1. Al(N(CH3)2)3* + NiCl2* → Al(N(CH3)2)3Cl* + NiCl* on the Al-terminated NiAl(100) surface: RPBE//rev-vdW-DF2 (remark: this method puts whole depositions too far uphill) reaction energy for separately adsorbed reactants and products 0.37 eV
2. C (Fd-3m), Mo on C's site, charge -1, spin 1/2, about D2d symmetry, nucleus: C with 4 C at 1.50 to 1.56 Å, 2.57 Å from the atom with the most spin, mean of 4 alike: HSE06 isotropic ¹³C hyperfine coupling constant 47.9 MHz, axial component b of the carbon-13 hyperfine tensor (A∥ = a + 2b) 2.24 MHz, site spin magnetisation (Voronoi-cell integration) 0.021 electrons, atomic s spin population ρs (PAW sphere) 0.006 electrons, p contribution to the site's PAW-sphere spin magnetisation 0.010 electrons